Within r2SCAN, ScIn2F5 (C2/c) is found to have a heat of formation of -3.0 eV per atom.
monoclinic bismuth orthoborate (P2$_{1}$/c, No. 14) was studied in r2SCAN, where its heat of formation equals -2.0 eV per atom.
Y3AsO7 (Cmcm) was studied in r2SCAN, where its heat of formation equals -3.2 eV per atom.
CsSrF3 (Pm-3m) was studied in r2SCAN, where its heat of formation equals -3.7 eV per atom.
triclinic CuCd$_{2}$(PO$_{4}$)$_{2}$ (P-1, No. 2) was studied in r2SCAN, where its heat of formation equals -1.9 eV per atom.
orthorhombic MgCl$_{2}$·H$_{2}$O (Pnma, No. 62) was studied in r2SCAN+rVV10, where its heat of formation equals -1.7 eV per atom. Measurements on MgCl2·H2O (Pnma) find a formation enthalpy of -231.03 kcal/mol for MgCl2(H2O)1, or -1.6697 eV/atom (298 K).
Within r2SCAN, wurtzite aluminum arsenide is found to have a heat of formation of -0.6 eV per atom. As measured, AlAs (F-43m) has a formation enthalpy of -27.8 kcal/mol, or -0.603 eV/atom (298 K).
Within r2SCAN, tetragonal Cr$_{5}$Ge$_{3}$ (I4/mcm, No. 140) is found to have a heat of formation of 0.0 eV per atom.